CdIr₂La₂ in C2/c | HSE06, intrinsic part, bands filled at 300 K | intrinsic spin Hall conductivity calculated with HSE06 154 ħ/e S/cm | unconventional spin Hall conductivity (HSE06, spin polarisation along the spin flow) 124 ħ/e S/cm